Calculated properties

With optB88-vdW, we obtain for kotulskite (palladium monotelluride) a DOS within ~0.4 eV of EF of 0.515 states/eV per atom.
Calculations on a neutral C vacancy in ordered Si3.5Ge2.5C (C2, monoclinic) (56-atom cell, from the pure elements) with r2SCAN yield a formation enthalpy of 2.3 eV.
Calculations on an As-for-Sn substitution in Zr6IrSn2 (P-62m, hexagonal) (1 in 6) with r²SCAN+SOC (remark: doubtful: it includes the strain energy of another functional's geometry) yield a substitution energy of -1.3 eV.
With MACE-MPA-0 (machine-learned potential), we obtain for a neutral Ta vacancy in TaIrSi (Pnma, orthorhombic) (24-atom cell, from the pure elements) a formation enthalpy of 2.4 eV.
Calculations on a La-for-Ti substitution in γ-titanium monoaluminide (P4/mmm, tetragonal) (1 in 16) with r2SCAN yield a length of lattice vector a of 2.851 Å, a lattice parameter c of 4.089 Å, an average distance from the dopant site to its 12 nearest neighbors of 2.981 Å and a relative change in volume per atom of 3.509 %.
With HISS, we obtain for the (100) melilite-type Ba2CuGe2O7 surface (12.7 Å film) an ionisation energy of 5.7 eV.
Calculations on the (001) TiCoGa2 surface (Cmcm, orthorhombic) (12.3 Å film) with r2SCAN yield an average nearest-neighbor distance of 2.411 Å, a film thickness t from the outermost nuclear positions of 11.69 Å and a minimum nearest-neighbour distance of 2.348 Å.
Calculations on the (11-20) SrTiSb2 surface (R-3m, rhombohedral) (8.2 Å film) with HSE06 (remark: doubtful: this k-mesh is coarse for a metal) yield an ionisation energy of 3.9 eV.
Calculations on Pb2Sn2TeSe3 (Cm, monoclinic) with HSE06 yield a computed E_gap of 1.0 eV.
Calculations on a neutral F vacancy in BaAlBO3F2 (P63/m, hexagonal) (48-atom cell) with SOGGA11 yield a total spin magnetic moment of the cell of 1 μB and a maximum atom-resolved spin moment of 0.068 μB.
With HSE06, we obtain for the (110) MgRh2Si surface (Fm-3m, cubic) (6.3 Å film) a computed E_gap of 0.0 eV.
Calculations on the (010) surface of KCl2 (C2/m) (10.8 Å film) with TASK yield a computed E_gap of 2.5 eV.
With PBEsol, we obtain for a Pd-for-Ir substitution (next to 12 Ir) in MoIr7 (Fm-3m, cubic) (1 in 28) a substitution energy of 0.3 eV.
With LDA, we obtain for Y2Ni2Cu3 (C2/m, monoclinic) a DOS within ~0.2 eV of EF of 0.577 states/eV per atom.
With MS1, we obtain for Ta2Cr3Fe (R-3m) a magnetic moment per atom of 0.5 μ_B/atom.
Calculations on MnCr2SnO6 (R3, rhombohedral) with WC yield a maximum atom-resolved spin moment of 4.333 μB.
With r²SCAN+rVV10, we obtain for an Au-for-Pd substitution in ZrPdAs (P63/mmc, hexagonal) (1 in 12) a substitution energy of 1.2 eV.
Calculations on the (100) LuFe2Si2 surface (I4/mmm, tetragonal) (7.7 Å film) with r2SCAN yield a magnetic moment per atom of 0.8 μ_B/atom.
Calculations on Y2Nb2C3 (C2/m) with r2SCAN yield a length of lattice vector a of 11.72 Å, a lattice parameter b of 3.406 Å, a lattice parameter c of 5.796 Å, a ρ of 6.039 g/cm^3, an average nearest-neighbor distance of 2.249 Å and a conventional unit cell angle β of 108.3 degrees.
With r2SCAN, we obtain for Li2Pb2S3 (C2/m, monoclinic) a ΔHf of -1.0 eV atom⁻¹.
With HSE06, we obtain for ZrNb2Mo (P4/mmm, tetragonal) (remark: doubtful: it includes the strain energy of another functional's geometry) a ΔHf of 0.0 eV atom⁻¹.
Calculations on SnSi2Ge3 (C2/m, monoclinic) with LAK (remark: doubtful: it includes the strain energy of another functional's geometry) yield a ΔHf of 0.1 eV atom⁻¹.
Calculations on Cd2Ge2PBiAs2 (C2, monoclinic) with PET-OMat-S (machine-learned potential) yield a polycrystalline shear wave velocity of 1.978 km/s and an elastic Debye temperature θD of 217.2 K.
With WC, we obtain for Ti6Co2NiPd3 (Cmmm, orthorhombic) (remark: doubtful: it includes the strain energy of another functional's geometry) a ΔHf of -0.5 eV atom⁻¹.
With LDA, we obtain for the (110) surface of Hf3TaRh2 (P4/mmm) (9.2 Å film) a computed E_gap of 0.0 eV.
With rVV10, we obtain for a Ga-for-W substitution (next to 6 Se) in NbW3S2Se6 (Imm2, orthorhombic) (1 in 6) a substitution energy of 3.2 eV.
Calculations on Au6MgCu7 (Amm2, orthorhombic) with PBEsol yield a DOS within ~0.4 eV of EF of 0.296 states/eV per atom and a maximum zone-centre vibrational frequency of the computational cell of 298.5 cm-1.
Calculations on a neutral Sn-on-Se antisite in Cu2SnS2Se (Cm, monoclinic) (36-atom cell) with SOGGA yield a computed highest occupied to lowest unoccupied eigenvalue gap of 0.000 eV.
Calculations on the (010) Y3Cu4Zn2 surface (C2/m, monoclinic) (8.5 Å film) with r2SCAN yield an average nearest-neighbor distance of 2.590 Å, a film thickness t from the outermost nuclear positions of 6.455 Å and a minimum nearest-neighbour distance of 2.372 Å.
Calculations on Ca5Ag (P4/mmm) with HSE06 (remark: doubtful: it includes the strain energy of another functional's geometry) yield a ΔHf of -0.1 eV atom⁻¹.
With r²SCAN+SOC, we obtain for a Zr-for-Sc substitution (next to 1 Cu and 7 Pd) in Sc3Pd2Cu (P-3m1, trigonal) (1 in 18) a DOS within ~0.4 eV of EF of 0.690 states/eV per atom.
With LDA, we obtain for the (010) RbCaBrI2 surface (P21/m, monoclinic) (9.2 Å film) (remark: doubtful: it includes the strain energy of another functional's geometry) a surface energy of 0.2 J m-2.